Simulation summary

MS1 predicts that Al₂ZnSe₂S₂ (P-42m) has a hole effective mass (harmonic mean over directions) of 0.814 m_e.
MS-PBEl gives In2SeS4 (C2/m) a hole effective mass (harmonic mean over directions) of 1.182 m_e.
PBEsol gives Bi₃Cs₃S₃Te₂Se (Cm) (remark: doubtful) a hole effective mass (harmonic mean over directions) of 0.671 m_e.
SOGGA gives ordered Sn₂.₅Si₀.₅N₄ (R-3m) a hole effective mass (harmonic mean over directions) of 0.769 m_e, a largest normal-mode wavenumber at the simulation cell's Brillouin-zone center of 766.3 cm^-1 and an enthalpy of mixing ΔH_mix from the Fd-3m end members Si₃N₄ and Sn₃N₄ of 80.20 meV atom⁻¹.
LDA predicts that a 2D sheet of AsP₅ (Cm) (number of layers: 1) has a hole effective mass (harmonic mean over directions) of 0.229 m_e.
r2SCAN predicts that HfTlS₂F (P2₁/m) (remark: doubtful) has a hole effective mass (harmonic mean over directions) of 0.674 m_e.
r2SCAN predicts that Bi₂CaSr₄O₂ (P4/mmm) has a hole effective mass (harmonic mean over directions) of 0.211 m_e, a VRH shear modulus G of 28.91 GPa, an aggregate Young's modulus Y (VRH) of 71.96 GPa, a single-crystal elastic constant C11 of 76.07 GPa, a single-crystal elastic constant C12 of 43.53 GPa and a single-crystal elastic constant C13 of 22.59 GPa.
PBEsol+D3(BJ) predicts that AuAsO₄ (C2/c) has a hole effective mass (harmonic mean over directions) of 2.389 m_e.
LDA predicts that InTaOBr4 (C2) has a hole effective mass (harmonic mean over directions) of 0.459 m_e.
r2SCAN predicts that Al₄GaInSb₄As₂ (Cm) has a hole effective mass (harmonic mean over directions) of 0.142 m_e and an enthalpy of mixing ΔH_mix from the Cm end members InGaAl₄Sb₆ and InGaAl₄As₆ of 34.08 meV atom⁻¹.
PBEsol gives Sr4Ti2MoRuO12 (I4/mmm) (remark: doubtful) a hole effective mass (harmonic mean over directions) of 3.050 m_e.
r2SCAN gives BaAgSbSe3 (P21/m) (remark: doubtful) a hole effective mass (harmonic mean over directions) of 0.935 m_e.
r2SCAN gives CaRbH₃ (Pm-3m) a hole effective mass (harmonic mean over directions) of 1.638 m_e, a VRH shear modulus G of 20.66 GPa, an aggregate Young's modulus Y (VRH) of 48.96 GPa, a single-crystal elastic constant C11 of 56.14 GPa, a single-crystal elastic constant C12 of 10.74 GPa and a single-crystal elastic constant C44 of 19.41 GPa.
TM predicts that a 2D sheet of RhBiBr₆ (C2) (3-layer) (remark: doubtful) has a hole effective mass (harmonic mean over directions) of 3.068 m_e.
BEEF-vdW predicts that Zn₂SrF₆ (P-31m) (remark: doubtful) has a hole effective mass (harmonic mean over directions) of 4.980 m_e.
LDA predicts that GeBiSbTe₄ (Cm) has a hole effective mass (harmonic mean over directions) of 0.241 m_e.
r2SCAN gives ordered Ba₀.₅Ca₀.₅Te₂ (P4/nbm) a hole effective mass (harmonic mean over directions) of 0.365 m_e.
BEEF-vdW gives ordered Ba₀.₅Sr₀.₅Tl₂S₂ (P2/m) a hole effective mass (harmonic mean over directions) of 0.444 m_e, a VRH shear modulus G of 9.42 GPa, an aggregate Young's modulus Y (VRH) of 22.58 GPa, a largest normal-mode wavenumber at the simulation cell's Brillouin-zone center of 228.2 cm^-1, a Poisson's ratio (Hill) of 0.198 and a longitudinal sound speed in the polycrystalline material of 2.082 km/s.
r2SCAN+D3(BJ)-ATM+SOC predicts that In2SeS (P63mc) has a hole effective mass (harmonic mean over directions) of 0.287 m_e.
PBEsol predicts that Cu₂ScLuO₂SeS (Imm2) has a hole effective mass (harmonic mean over directions) of 0.584 m_e.
r2SCAN+D4 gives BiCaSrKO₅ (Imm2) (remark: doubtful) a hole effective mass (harmonic mean over directions) of 2.357 m_e.
LDA predicts that CuCs₅Sb₂ (R-3m) has a hole effective mass (harmonic mean over directions) of 0.810 m_e.
PBEsol gives In₂CaTeS₃ (C2) a hole effective mass (harmonic mean over directions) of 0.906 m_e.
PBEsol gives ordered Cs₀.₅Rb₀.₅AuS₀.₅Se₀.₅ (Pm) (remark: doubtful: it relaxed to a cell whose proportions differ from the given one's by over 8%) a hole effective mass (harmonic mean over directions) of 0.317 m_e.